Simulation summary

| crystal | symmetry | system | theory | remark | result |
|---|---|---|---|---|---|
| Ti₅Ta₅W₂ | C2/m, No. 12 | neutral Ta-on-Ti antisite (TaTi) (next to 6 Ta, 4 Ti and 4 W), simulation box of 36 atoms | r²SCAN+SOC | - | D(E) averaged from about 0.4 eV below to about 0.4 eV above EF 1.260 states/eV per atom |
| Pt₂B | P6₃/mmc, No. 194 | Cl atom occupying a B lattice site (ClB), site fraction 1/8 | DFT (r2SCAN) | - | D(E) averaged from about 0.4 eV below to about 0.4 eV above EF 0.390 states/eV per atom |
| Hf2InN | R-3m | S substituting for N, 1 in 7 | DFT (r2SCAN) | - | D(E) averaged from about 0.4 eV below to about 0.4 eV above EF 0.377 states/eV per atom |
| Ti₃Cu₄Al | Pmm2, No. 25 | Ge atom occupying an Al lattice site (GeAl), site fraction 1/4 | r²SCAN+SOC | - | D(E) averaged from about 0.4 eV below to about 0.4 eV above EF 0.590 states/eV per atom |
| Y2Mn3NiSi4 | P-4m2 | - | DFT (r2SCAN) | - | D(E) averaged from about 0.4 eV below to about 0.4 eV above EF 0.511 states/eV per atom; electron spin polarization in an energy window around EF -5.80 %; maximum site-projected spin moment 3.353 μ_B |
| PdCoO₂ delafossite | - | Sn atom occupying a Co lattice site (SnCo), site fraction 1/7 | DFT (PBEsol) | - | D(E) averaged from about 0.4 eV below to about 0.4 eV above EF 0.352 states/eV per atom |
| Cr3MnGa2 | P4mm | neutral Ga-on-Mn antisite, 24-atom cell | DFT (PBEsol) | doubtful | D(E) averaged from about 0.4 eV below to about 0.4 eV above EF 0.781 states/eV per atom; electron spin polarization in an energy window around EF -5.44 %; net spin magnetic moment per cell 3.268 μ_B; maximum site-projected spin moment 1.108 μ_B |
| Sr₇Pd₂Ag₂ | Imm2, No. 44 | neutral Ag-site vacancy (VAg) (7-fold site), simulation box of 33 atoms | DFT (PBEsol) | - | D(E) averaged from about 0.4 eV below to about 0.4 eV above EF 0.618 states/eV per atom |